Simulation summary

Calculations on Nb-doped WS2 (10^20.5 cm⁻³) grown at 1100 °C with an anion share of 0.9 with VASP (PBEsol) yield a log10 of the free hole concentration p in cm⁻³ of 20.50 and a dopant supersaturation of -0.372 eV.
With our DFT code (r2SCAN), we obtain for Ta-doped WSe2 (10^20.6 cm⁻³) grown at 1000 °C with an anion share of 0.75 a log10 of the free hole concentration p in cm⁻³ of 20.60, an acceptor ionization energy of 0.0911 eV and a dopant supersaturation of -0.216 eV.
Calculations on Zn-doped GaSe (10^18 cm⁻³) grown at 900 °C with an anion share of 0.65 with HSE06 defect energies in mass action yield a log10 of the free hole concentration p in cm⁻³ of 16.04, a common logarithm of the solubility per cubic centimeter of 18.14 and a dopant supersaturation of -0.0564 eV.
Calculations on Si:Ga ([Ga] = 10^19.35 cm⁻³) grown at 900 °C with VASP (PBEsol with hybrid band edges) yield a log10 of the free hole concentration p in cm⁻³ of 19.35, a common logarithm of the solubility per cubic centimeter of 19.47 and a dopant supersaturation of -0.0560 eV.
With HSE (25% exact exchange in Si, 33% in Ge) defect energies in mass action, we obtain for Si with 7% Ge, doped with 10^18.55 cm⁻³ B, grown at 900 °C a log10 of the free hole concentration p in cm⁻³ of 18.55 and a dopant supersaturation of -0.140 eV.
Calculations on Si:B ([B] = 10^20.2 cm⁻³) grown at 1100 °C with VASP (PBEsol with hybrid band edges) yield a log10 of the free hole concentration p in cm⁻³ of 20.20, an acceptor ionization energy of 0.0274 eV and a dopant supersaturation of 0.234 eV.
With our DFT code (r2SCAN), we obtain for Be-doped GaAs (10^17.8 cm⁻³) grown at 800 °C with an anion share of 0.6 a log10 of the free hole concentration p in cm⁻³ of 17.75, a log10 of the compensating charge concentration in cm⁻³ of 12.58, a common logarithm of the solubility per cubic centimeter of 20.68 and a dopant supersaturation of -1.28 eV.
With VASP (PBEsol with hybrid band edges), we obtain for Ge:Ga ([Ga] = 10^19 cm⁻³) grown at 1000 °C a log10 of the free hole concentration p in cm⁻³ of 19.00 and a dopant supersaturation of -0.996 eV.
Calculations on a crystal of MoSe2 grown under hydrogen at 10^−2.5 bar, anion share 0.7 and a temperature of 1100 °C, with niobium doping of 10^20 per cm³ with VASP (PBEsol with hybrid band edges) yield a log10 of the free hole concentration p in cm⁻³ of 19.07, a log10 of the compensating charge concentration in cm⁻³ of 16.13 and a dopant supersaturation of -0.573 eV.
Calculations on GaAs with 5% GaP, doped with 10^17 cm⁻³ Be, grown at 750 °C with anion share 0 with our DFT code (r2SCAN) yield a log10 of the free hole concentration p in cm⁻³ of 17.15, a log10 of the compensating charge concentration in cm⁻³ of 12.3, a common logarithm of the solubility per cubic centimeter of 19.58 and a dopant supersaturation of -0.826 eV.
Calculations on a 4H-SiC crystal grown at 1900 °C (anion share 0.5) with Al incorporated at 10^19.95 cm⁻³ with our DFT code (r2SCAN) yield a log10 of the free hole concentration p in cm⁻³ of 19.32, an acceptor ionization energy of 0.160 eV, a common logarithm of the solubility per cubic centimeter of 20.30 and a dopant supersaturation of -0.339 eV.
With VASP (PBEsol with hybrid band edges), we obtain for Si-doped GaSb (10^16.5 cm⁻³) grown at 700 °C with an anion share of 0.5 a log10 of the free hole concentration p in cm⁻³ of 18.51, a common logarithm of the solubility per cubic centimeter of 19.77 and a dopant supersaturation of -0.835 eV.
Calculations on a crystal of AlSb grown under hydrogen at 10^−2.5 bar, anion share 0.5 and a temperature of 525 °C, with magnesium doping of 10^18.5 per cm³ with our DFT code (r2SCAN) yield a log10 of the free hole concentration p in cm⁻³ of 18.50, a common logarithm of the solubility per cubic centimeter of 19.08 and a dopant supersaturation of -0.187 eV.
With our DFT code (r2SCAN), we obtain for GaP doped to 10^19.45 cm⁻³ with zinc, grown at 845 °C in 10^0 bar of hydrogen with the anion chemical potential a fraction 0.5 of the way from the anion-poor to the anion-rich limit, and subsequently annealed at 550 °C a log10 of the free hole concentration p in cm⁻³ of 19.45, an acceptor ionization energy of 0.0431 eV and a dopant supersaturation of -0.301 eV.
Calculations on Ge-doped BAs (10^19 cm⁻³) grown at 900 °C with an anion share of 0.5 with VASP (PBEsol) yield a log10 of the free hole concentration p in cm⁻³ of 19.00, an acceptor ionization energy of 0.0490 eV, a common logarithm of the solubility per cubic centimeter of 18.67 and a dopant supersaturation of 0.109 eV.
Calculations on Na-doped SnS (10^20.2 cm⁻³) grown at 700 °C with an anion share of 1 with VASP (PBEsol with hybrid band edges) yield a log10 of the free hole concentration p in cm⁻³ of 20.22, a common logarithm of the solubility per cubic centimeter of 20.55 and a dopant supersaturation of -0.180 eV.